compound	space group	system	method	remark	equilibrium interstitial diffusion activation energy Q in the Mo-rich limit, measured from its lowest-energy site [eV]	equilibrium interstitial diffusion activation energy Q in the Si-rich limit, measured from its lowest-energy site [eV]
trimolybdenum silicide	Pm-3n	osmium impurity atoms dissolved, element-rich limits at μi = μi(pure element) or where a vacancy formation energy reaches zero, other compounds neglected	DFT (r2SCAN)	not checked against measurements; a lower, disordered structure isn't counted; this route is in doubt	7.70	7.81